Within r2SCAN, interstitial Pt at the Frank partial of interstitial type in Si (Fd-3m) (Burgers vector 1/3⟨111⟩, line along ⟨110⟩, fault plane (111), core structure: 5/7 ring, with every atom fourfold, one defect per 15.4 Å of line) (remark: this method missed its lab check) is found to have a dislocation binding energy for a Fermi level 0.16 eV above the valence band maximum, positive if attractive of 1.91 eV and a dislocation binding energy for a Fermi level 0.42 eV above the valence band maximum, positive if attractive of 1.91 eV.
Within r2SCAN, Si on C's site at the Si core of the basal 90° Shockley partial in SiC (P63mc) (4H polytype, Burgers vector 1/3⟨1-100⟩, line along ⟨11-20⟩, glide plane (0001), core structure: glide set, with the double-period reconstruction, one defect per 12.3 Å of line) (remark: this method missed its lab check in Si) is found to have a dislocation binding energy for a Fermi level 0.48 eV above the valence band maximum, positive if attractive of 2.36 eV and a dislocation binding energy for a Fermi level 2.4 eV above the valence band maximum, positive if attractive of 2.36 eV.